Compound; Symmetry; System; lab value; Method; Remark; Result
orthorhombic-I TiO2; -; -; "TiO2 (P42/mnm): Young's modulus = 273 GPa (density 4200 kg/m3, read from graph); TiO2 (phase not stated): shear modulus = 113 GPa (polycrystal, 298 K)"; r²SCAN; -; "modulus of elasticity in shear 120 GPa; modulus of elasticity 311 GPa"
Y2Ca3C10 (1 5 0); Immm; -; -; r²SCAN; -; E_surf 0.58 J/m^2
IrNiO4; Cmmm; -; -; r²SCAN; -; "modulus of elasticity in shear 90 GPa; modulus of elasticity 236 GPa"
WMoS8; P1; carriers: holes; -; HSE06 with spin-orbit coupling where it matters, averaged at 300 K, over all directions; -; avg. m_h* at the HSE06 level 0.57 m₀
Y4Cr2TaSbO14; C2/m; -; -; r2SCAN+U; -; formation energy -3.19 eV per atom
GaCsP; P4_2/mcm; -; -; HSEsol; -; average volume per atom 46.1 Å³/atom
BeLiP; P6_3mc; temperature: 300, grain: 20; -; Boltzmann equation in the hybrid HSE06; -; "direction-averaged lattice thermal conductivity κ_lat at room temperature from the HSE06 phonon BTE 13.26 W/m·K; κ_L along the lowest-κ direction at room temperature (HSE06, BTE) 13.25 W/m·K; lattice thermal conductivity anisotropy ratio κ_max/κ_min at room temperature (BTE, HSE06) 1.00; average phonon linewidth-to-frequency ratio at room temperature from the Boltzmann transport equation with HSE06 1.35 %; HSE06 BTE fraction of phonon thermal conductivity arising from intermode tunneling at room temperature 2.07 %; HSE06 mean lattice thermal conductivity κ_lat at room temperature including boundary scattering in 20 nm grains 6.5 W/m·K"
Y3Pd7Au2; P4/mmm; spin-orbit: if heavy; -; the Boltzmann equation for a metal (on r2SCAN's electron-phonon coupling, with PBEsol's spin-orbit correction); -; "ρ_ph(300 K) 9.45 μΩ cm; ρ_ph(300 K) along the best-conducting direction (r2SCAN, SOC-corrected where applicable) 8.57 μΩ cm; maximum-to-minimum directional resistivity ratio from r2SCAN with any spin-orbit coupling correction 1.39; conduction-electron mean free path at room temperature calculated with r2SCAN plus any correction for spin-orbit interaction 34.6 nm; Drude relaxation time at room temperature (r2SCAN, with any spin-orbit correction) 43.2 fs; electrical resistivity of a square nanowire 8 nm wide at room temperature (r2SCAN, with any SOC correction) 27.4 μΩ cm"
ZnBr2 (1 2 0); Ibam; -; -; r2SCAN+rVV10; -; E_surf 0.11 J/m^2
PtPd2 (01-12); P-3m1; -; -; r2SCAN+rVV10; -; E_surf 2.16 J/m^2
NiCu3O6; Cmmm; -; -; r2SCAN+DMFT at 600 K, paramagnetic, with an assumed rate for phonons; with mostly assumed scattering; "ρ_DMFT(600 K) 81 μΩ cm; Seebeck coefficient S at T = 600 K from dynamical mean-field theory -3 μV/K"
Be2ZnTe3; I-4m2; -; -; r2SCAN+rVV10; -; average volume per atom 24.2 Å³/atom
AlGePN4; P2_1/m; temperature: 300; -; Boltzmann equation in PET-MAD, on a structure that the potential relaxed and DFT didn't; -; "directionally averaged lattice contribution to the thermal conductivity at room temperature (MLFF + BTE) 50.85 W/m·K; lattice contribution to the thermal conductivity at room temperature, maximum over all directions (Boltzmann transport, machine-learnt potential) 81.87 W/m·K; MLIP-BTE phonon thermal conductivity at room temperature, minimised over all directions 27.62 W/m·K; ratio of maximum to minimum directional lattice thermal conductivity at room temperature from the Boltzmann transport equation with a machine learning interatomic potential 2.96; average isotopically pure lattice thermal conductivity at room temperature (BTE, machine-learning potential) 54.05 W/m·K; MLIP-BTE average phonon linewidth normalized by frequency at room temperature 0.51 %"
hexagonal TiBaO3 (11-26); -; -; -; r²SCAN; -; E_surf 1.23 J/m^2
KAl2GeAs; P21/c; (101) surface; -; r2SCAN+rVV10; -; E_surf 0.62 J/m^2
Fe3Co9Si4; Cmmm; -; -; r²SCAN; -; "calculated density 7.77 g/cm³; decomposition energy ΔE_d (compound minus competing phases) -3 meV/atom; atomization energy per atom 5.08 eV per atom; Fermi-level density of states 0.17 per eV per atom"
ZrHfN2; P4/mmm; -; -; r2SCAN with the coupling to phonons; -; electronic heat capacity coefficient γ_el (r2SCAN functional) 5.51 mJ/(mol K²)
GaLiGeSi4As2; R3m; -; -; HSE; -; theoretical minimum direct band gap 0.42 eV
2H-MoSe2; -; -; electronic permittivity = 17.1 (2H, in the basal plane, infrared reflectivity); HSE06, on the structure from r2SCAN+D4; -; high-frequency dielectric constant (HSE06) 12.59
Sn7Ti3O20; Cmmm; -; -; HSE; -; theoretical minimum direct band gap 3.70 eV
Al3Zr7N11; P31m; -; -; r²SCAN; -; average volume per atom 12.1 Å³/atom
CuGdO2; I4_1/amd; -; -; HSE; -; "theoretical minimum direct band gap 3.08 eV; theoretical band gap with SOC 3.06 eV"
Mo3BeMgO8; P3m1; -; -; HSE; -; "theoretical minimum direct band gap 3.15 eV; theoretical band gap with SOC 3.14 eV; calculated density 5.62 g/cm³"
TiZr3Pb4O12; Pm; gap: HSE06, wavelength: 589, thickness: 500; -; an independent-particle absorption spectrum (r2SCAN, shifted to HSE06's gap); -; "theoretical blueshift of the optical absorption onset from the electronic band gap 0.17 eV; refractive index at 589 nm 2.40; optical birefringence at 589 nm 0.055"